Computed values

amorphous Si3N4 with NH2 and NH surface densities of 4.3 and 4.3 nm⁻², etch step (*N)2(*NH)Si(OH) + H2O(g) + H2O(g) → (*N)2Si(OH)2···*NH2 + H2O(g) (H2O adding across the Si-N back bond (to *NH), with a second H2O as the proton's relay), at the Si initially bonded to O (1.64 Å) and three N (1.71, 1.79 and 1.86 Å), 1.16 nm² cell; r2SCAN+rVV10 (remark: one patch of a glass that a learned potential made; one site of one small amorphous model; other bonds change too; the surface is metastable, as it has a lower form); barrier ZPE correction (referenced to the adsorbed initial state) -0.12 eV; ZPE(TS) − ZPE(separated reactants) 0.09 eV
non-crystalline In–Ga–Zn oxide with [In]:[Ga]:[Zn] = 2:1:3, O atom (bonded to 2 In and 2 Zn; 2.52 Å from the defect) at an O vacancy holding two H (charge 0; as two H on metals; the missing O was bonded to 3 In and 1 Zn; nearest metals In at 2.0 Å, Zn at 2.3 Å, In at 2.5 Å, In at 2.5 Å and Zn at 2.6 Å); r²SCAN (remark: such values missed their lab check; a learned potential made the glass); C_Q (e²qQ/h) of ¹⁷O -2.12 MHz; EFG tensor asymmetry 0.12
C6H6 adsorbed on Si/Ti-terminated C54-TiSi2(131) (axes a < b < c); detailed balance with unit sticking on optB88-vdW//rev-vdW-DF2 (remark: the same calculation in rev-vdW-DF2 missed its lab check on binding energies); log10(kd/s⁻¹) for desorption at 200 °C 2.4; log10(kd/s⁻¹) for desorption at 300 °C 4.9; log10(kd/s⁻¹) for desorption at 400 °C 6.6
clean amorphous HfO2 surface, recoil ejection of Hf from the surface, kick along the outward normal to the Hf atom, which has 5 Hf-O bonds to the surface and lies 1.85 Å below the highest atom, 1.19 nm² cell at 0 K, one trajectory after a recoil of 19.41 eV, the departing fragment being the kicked atoms with any ligands that hung on them, less any that have broken away; r2SCAN molecular dynamics (remark: may be off, as the trajectory didn't conserve energy well; a learned potential made the glass); fragment rise at 13.03 fs 0.58 angstrom; fragment rise at 23.82 fs 1.03 angstrom; fragment rise at 38.51 fs 1.56 angstrom; fragment rise at 54.97 fs 2.06 angstrom; fragment rise at 72.49 fs 2.50 angstrom; fragment rise at 98.27 fs 3.00 angstrom